Task: estimate the r²SCAN+D3(BJ) result for a rhenium-for-silicon substitution (site 2 of 2) in silicon diselenide (SiSe2) (#14) (site fraction 1/8).
Answer: substitutional energy 2.65 eV

Q: What does r²SCAN give for a bromine-for-sulfur substitution (site 2 of 2) in Y6As2PS3 (#2) (site fraction 1/9)?
A: The substitutional energy is 2.08 eV.

Task: estimate the HSE result for an arsenic-for-selenium substitution (3-fold site) in CdTlRbSe2 (#12) (site fraction 1/12).
Answer: substitutional energy 2.14 eV

Task: estimate the GGA-PBEsol result for a manganese-for-scandium substitution (14-fold site) in Sc5Ge3 (#69) (site fraction 1/20).
Answer: substitutional energy 1.24 eV

Task: estimate the SevenNet-0 (machine-learned potential) result for a tin-for-magnesium substitution in Mg6Si2N (#225) (site fraction 1/48).
Answer: substitutional energy 0.16 eV

Q: What does r²SCAN+SOC give for a tantalum-for-zirconium substitution (14-fold site) in Pt5Zr3 (#123) (site fraction 1/12) (remark: doubtful: it includes the strain energy of another functional's geometry)?
A: The substitutional energy is 1.00 eV.

Q: What does r²SCAN give for a silver-for-palladium substitution (12-fold site) in Pd3SrSi (#12) (site fraction 1/18)?
A: The substitutional energy is 0.95 eV.

Q: What does r²SCAN give for a cobalt-for-germanium substitution in yttrium oxyorthogermanate (Y2GeO5) (#15) (site fraction 1/4)?
A: The substitutional energy is 3.24 eV.

Task: estimate the GGA-PBEsol result for Si substituting for As (next to 1 Al and 3 Ga) in Ga3Al2As3Sb2 (Cm) (1 in 9) (remark: doubtful).
Answer: substitutional energy 1.18 eV

Task: estimate the HSE result for a tin-for-gallium substitution (next to 2 Al and 3 Ga) in AlGa6La (#123) (site fraction 1/24).
Answer: substitutional energy 0.59 eV

Q: What does GGA-PBEsol give for a nickel-for-iridium substitution in InRhIrZr (#119) (site fraction 1/8)?
A: The substitutional energy is 0.70 eV.

Q: What does PET-OMat-S (machine-learned potential) give for a lithium-for-nickel substitution (next to 1 Co and 11 Ni) in Ni8Co (#139) (site fraction 1/24)?
A: The substitutional energy is 0.05 eV.

Task: estimate the LDA result for Li substituting for Mg in MgYAu2 (P63/mmc) (1 in 8) (remark: doubtful: it includes the strain energy of another functional's geometry).
Answer: substitutional energy 0.32 eV

Q: What does LDA give for Br substituting for S in KNaS (Pnma) (1 in 8) (remark: doubtful: it includes the strain energy of another functional's geometry)?
A: The substitutional energy is 0.86 eV.

Q: What does HSE give for an iridium-for-silicon substitution in thortveitite (scandium disilicate) (site fraction 1/8)?
A: The substitutional energy is 8.86 eV.

Q: What does r²SCAN give for a manganese-for-tungsten substitution (next to 6 Mo and 2 W) in MoW2 (#12) (site fraction 1/16)?
A: The substitutional energy is 0.46 eV.